DFT results

amorphous oxide of In and Zn in the atomic ratio 2:1, O atom (bonded to 3 In and 1 Zn; 3.01 Å from the defect) at interstitial H (charge -1; as a hydroxyl; nearest metals In at 2.2 Å, In at 2.5 Å, Zn at 2.5 Å, In at 2.9 Å and Zn at 3.2 Å) / LAK on r2SCAN geometries (remark: such values missed their lab check; a learned potential made the glass; it may ionize in a larger cell; metals trap two of the electrons, and in HSE06 such forms are almost never as stable as charge +1) / ¹⁷O QCC (C_Q): 1.58 MHz
amorphous oxide of In and Ga in the atomic ratio 2:1, O atom (bonded to 2 In and 2 Ga; 3.32 Å from the defect) at an O vacancy (charge +2; the missing O was bonded to 2 In and 1 Ga; nearest metals Ga at 2.6 Å, In at 2.6 Å, In at 2.8 Å, In at 3.2 Å and In at 3.4 Å) / LAK on r2SCAN geometries (remark: such values missed their lab check; a learned potential made the glass; includes a lasting rearrangement of the glass) / ¹⁷O QCC (C_Q): -2.12 MHz
amorphous In-Ga-Zn oxide (In:Ga:Zn = 2:1:3), O atom (bonded to 1 In, 1 Ga and 2 Zn at 1.91 to 2.21 Å), defect-free, quenched sample 3 / LAK on r2SCAN geometries (remark: such values missed their lab check; a learned potential made the glass) / ¹⁷O QCC (C_Q): 4.65 MHz
amorphous oxide with a metal composition of In:Ga:Zn = 1:3:6, O atom (bonded to 1 In, 1 Ga and 2 Zn at 1.96 to 2.13 Å), quenched, defect-free, sample ID 5 / LAK on r2SCAN geometries (remark: such values missed their lab check; a learned potential made the glass) / ¹⁷O QCC (C_Q): 2.00 MHz
amorphous In-Ga-Zn oxide (In:Ga:Zn = 1:4:1), O atom (bonded to 1 In, 2 Ga and 1 Zn; 2.93 Å from the defect) at an O vacancy (charge 0; the missing O was bonded to 1 In, 1 Ga and 1 Zn; nearest metals Ga at 1.5 Å, In at 1.6 Å, Zn at 2.2 Å, Ga at 3.3 Å and Ga at 3.6 Å) / HSE06 on r2SCAN geometries (remark: such values missed their lab check; a learned potential made the glass) / ¹⁷O QCC (C_Q): 3.74 MHz
amorphous oxide with a metal composition of In:Ga:Zn = 2:3:1, O atom (bonded to 1 In, 1 Ga and 1 Zn; 3.98 Å from the defect) at an O vacancy (charge +2; the missing O was bonded to 1 In and 2 Ga; nearest metals Ga at 2.4 Å, In at 2.5 Å, Ga at 3.4 Å, In at 3.4 Å and Ga at 3.4 Å) / DFT-r2SCAN (remark: such values missed their lab check; a learned potential made the glass; includes a lasting rearrangement of the glass) / ¹⁷O QCC (C_Q): 5.61 MHz / EFG tensor asymmetry: 0.07
amorphous oxide of Ga and Zn in the atomic ratio 2:1, O atom (bonded to 3 Ga at 1.81 to 2.07 Å), quenched, defect-free, sample ID 8 / r2SCAN with semicore states (remark: such values missed their lab check; a learned potential made the glass; the sign means little, as η is near 1) / ¹⁷O QCC (C_Q): -5.46 MHz
amorphous oxide with a metal composition of In:Ga:Zn = 3:2:1, O atom (of a hydroxyl; neighbours Zn at 2.01 Å (which has 4 O), Ga at 2.03 Å (5 O), Zn at 2.12 Å (4 O); H at 0.992 Å; 0.99 Å from the defect) at interstitial H (charge +1; as a hydroxyl; nearest metals Ga at 2.4 Å, Zn at 2.4 Å, Zn at 2.6 Å, In at 2.6 Å and In at 2.7 Å) / DFT-r2SCAN (remark: such values missed their lab check; a learned potential made the glass) / ¹⁷O QCC (C_Q): -4.52 MHz / EFG tensor asymmetry: 0.78
amorphous oxide with a metal composition of In:Ga:Zn = 4:2:3, O atom (bonded to 1 In and 2 Ga; 2.71 Å from the defect) at an O vacancy with one H 2.7 Å away (charge -1; as H on metal; the missing O was bonded to 1 In, 1 Ga and 1 Zn; the metals nearest to the vacant site are Zn at 1.8 Å, In at 1.8 Å, In at 2.8 Å, In at 2.9 Å and Ga at 3.1 Å) / HSE06 on r2SCAN geometries (remark: such values missed their lab check; a learned potential made the glass; metals trap two of the electrons, and in HSE06 such forms are almost never as stable as charge +1) / ¹⁷O QCC (C_Q): -4.31 MHz
amorphous Ga-Zn oxide (Ga:Zn = 1:1), O atom (bonded to 2 Ga and 1 Zn; 2.93 Å from the defect) at an O vacancy holding one H (charge +1; as H on metal; the missing O was bonded to 1 Ga and 3 Zn; nearest metals Zn at 1.7 Å, Zn at 2.0 Å, Ga at 2.1 Å, Zn at 2.9 Å and Ga at 3.4 Å) / LAK on r2SCAN geometries (remark: such values missed their lab check; a learned potential made the glass) / ¹⁷O QCC (C_Q): 5.47 MHz
amorphous In-Ga oxide (In:Ga = 1:5), O atom (bonded to 3 Ga; 3.14 Å from the defect) at interstitial H (charge -1; as a hydroxyl; nearest metals Ga at 2.2 Å, Ga at 2.3 Å, Ga at 2.3 Å, Ga at 2.6 Å and Ga at 2.7 Å) / HSE06 on r2SCAN geometries (remark: such values missed their lab check; a learned potential made the glass; metals trap two of the electrons, and in HSE06 such forms are almost never as stable as charge +1; includes a lasting rearrangement of the glass) / ¹⁷O QCC (C_Q): 5.79 MHz
amorphous oxide with a metal composition of In:Ga:Zn = 1:2:1, O atom (bonded to 2 Ga and 1 Zn; 2.89 Å from the defect) at an O vacancy (charge 0; the missing O was bonded to 1 In and 2 Ga; nearest metals Ga at 1.4 Å, Ga at 1.5 Å, In at 3.3 Å, In at 3.4 Å and Ga at 3.5 Å) / HSE06 on r2SCAN geometries (remark: such values missed their lab check; a learned potential made the glass; includes a lasting rearrangement of the glass) / ¹⁷O QCC (C_Q): 5.65 MHz
InGaZnO$_{4}$ quenched into the amorphous state at 3 K ps⁻¹, O atom (bonded to 2 In, 1 Ga and 1 Zn; 3.07 Å from the defect) at an O vacancy with one H 2.1 Å away (charge -1; as H on metal; the missing O was bonded to 2 In, 1 Ga and 1 Zn; the metals nearest to the vacant site are In at 1.3 Å, In at 2.1 Å, Ga at 2.3 Å, Zn at 2.7 Å and Ga at 3.4 Å) / LAK on r2SCAN geometries (remark: such values missed their lab check; a learned potential made the glass; metals trap two of the electrons, and in HSE06 such forms are almost never as stable as charge +1) / ¹⁷O QCC (C_Q): -2.83 MHz
amorphous In-Ga-Zn oxide (In:Ga:Zn = 10:1:1), O atom (bonded to 2 In, 1 Ga and 1 Zn; 3.04 Å from the defect) at interstitial H (charge -1; as H on metal; nearest metals In at 1.8 Å, Zn at 2.7 Å, In at 2.9 Å, In at 3.3 Å and Ga at 3.3 Å) / LAK on r2SCAN geometries (remark: such values missed their lab check; a learned potential made the glass; the structure isn't a minimum in HSE06; usually not the lowest form at this charge) / ¹⁷O QCC (C_Q): 1.27 MHz
amorphous In-Ga-Zn oxide (In:Ga:Zn = 3:1:1), O atom (bonded to 4 In; 2.93 Å from the defect) at an O vacancy (charge +2; the missing O was bonded to 2 In and 1 Ga; nearest metals Ga at 2.1 Å, In at 2.2 Å, In at 2.3 Å, In at 3.2 Å and Zn at 3.3 Å) / DFT-r2SCAN (remark: such values missed their lab check; a learned potential made the glass; includes a lasting rearrangement of the glass) / ¹⁷O QCC (C_Q): 1.90 MHz / EFG tensor asymmetry: 0.57
amorphous oxide of In and Ga in the atomic ratio 1:2, O atom (bonded to 1 In and 2 Ga at 1.86 to 2.29 Å), quenched, defect-free, sample ID 5 / r2SCAN with semicore states (remark: such values missed their lab check; a learned potential made the glass) / ¹⁷O QCC (C_Q): 6.53 MHz